- monoclinic Ca3Ag2F8 (100) (space group P2/m, no. 10), t_film = 20.0 Å: DFT (LDA) electron affinity χ 4.18 eV
- orthorhombic MgCd2S2Se (100) (space group Imm2, no. 44), t_film = 4.1 Å: DFT-PBEsol electron affinity χ 3.72 eV
- tetragonal CaNiO3 (space group I4/mcm, no. 140): hybrid DFT (HSE06) theoretical band gap 0.00 eV
- tetragonal K2CdGeSe4 (space group I-42m, no. 121): SCAN (remark: doubtful: it includes the strain energy of another functional's geometry) E_form -0.93 eV/atom
- monoclinic Sb3AsS6 (space group P2_1/m, no. 11), nanosheet, 1-layer slab: HSEsol ionisation energy 5.93 eV
- hexagonal Ni10Sn3 (space group P6_3/m, no. 176): DFT-PBEsol electronic density of states near the Fermi level (within about 0.4 eV) 1.178 states/eV per atom
- orthorhombic NbRu2NiAl2 (010) (space group Amm2, no. 38), t_film = 4.2 Å: DFT (LDA) WF 4.85 eV
- rhombohedral Hf8C5N3 (space group R-3m, no. 166), neutral C vacancy defect (VC) (site 1 of 3), supercell size: 32 atoms, reference: pure elements: DFT-PBEsol energy of formation 1.69 eV
- cubic HfRu3C (space group Pm-3m, no. 221), B replacing C (BC), 1-in-8 replacement: DFT-PBEsol electronic density of states near the Fermi level (within about 0.4 eV) 0.326 states/eV per atom
- monoclinic Pt2Se3 (space group C2/m, no. 12), neutral Se interstitial (Se_i), 30-atom supercell: r2SCAN-L electronic density of states near the Fermi level (within about 0.4 eV) 0.280 states/eV per atom
- ZrTi2C3 (space group I4/mmm), (110) surface, 4.4 Å film: PET-MAD-S 1.6 (machine-learned potential) surface energy 1.87 J/m²
- Li3NbO4 (space group I-43m), P substituting for O (next to 3 Li and 3 Nb), 1 in 16: GW (G0W0 from r2SCAN) theoretical widest gap in the density of states around E_F 2.101 eV, theoretical energy gap between occupied and unoccupied states 1.864 eV
- orthorhombic CuZnBi (space group Cmcm, no. 63), nanosheet, 1-layer slab: HSE03 (remark: doubtful) WF 4.00 eV
- tetragonal CrAg8 (001) (space group I4/mmm, no. 139), t_film = 4.1 Å: hybrid DFT (HSE06) (remark: doubtful) WF 4.22 eV
- trigonal ruthenium(III) iodide (space group P-31m, no. 162), nanosheet, 1-layer slab: HSE06+D3(BJ) ionisation energy 6.06 eV
- triclinic Te4O6ClF3 (space group P1, no. 1): rev-vdW-DF2 (remark: doubtful: the cell and its end members may not have kept one structure) mixing energy relative to Te2O3F2 and Te2O3Cl2 in the P-1 structure 16.34 meV atom⁻¹